Simulation summary

PBEsol run on Pt7Rh in Fm-3m finished: ΔEf = 0.00 eV atom⁻¹
PBEsol run on ZnCd2Mg2Te5 in R3m finished: ΔEf = -0.44 eV atom⁻¹
r²SCAN+rVV10 run on CrLaH6 in R-3m (remark: not the ground state) finished: ΔEf = -0.32 eV atom⁻¹
PET-MAD-S 1.6 (machine-learned potential) run on RuGe in Pnma finished: ΔEf = -0.23 eV atom⁻¹